{"formula": "NaI", "sg": "P63/mmc, #194", "xc": "r2SCAN+rVV10", "static relative permittivity": 4.8, "measured": "NaI (Fm-3m): static permittivity = 7.28 (298 K)"}
{"formula": "PtGa2Te4", "sg": "I4/m", "xc": "r2SCAN+rVV10", "static relative permittivity": 14.1}
{"formula": "LaN", "sg": "Cmcm, #63", "xc": "r²SCAN", "static relative permittivity": 69.4}
{"formula": "GePSeS2", "sg": "P21/c", "xc": "r2SCAN+D4", "static relative permittivity": 12.7}
{"formula": "NdTiNbO6", "sg": "P21/c, #14", "xc": "r²SCAN", "static relative permittivity": 80.4, "measured": "NdTiNbO6 (aeschynite, Pnma): static permittivity = 52 (ceramic, at microwave frequency)"}
{"formula": "NaPbP", "sg": "P63mc, #186", "xc": "r²SCAN", "static relative permittivity": 14.9}
{"formula": "KI2O5F", "sg": "Cm, #8", "xc": "r2SCAN+rVV10", "static relative permittivity": 10.9}
{"formula": "NaGaTeS", "sg": "Cc, #9", "xc": "r2SCAN+rVV10", "static relative permittivity": 10.1}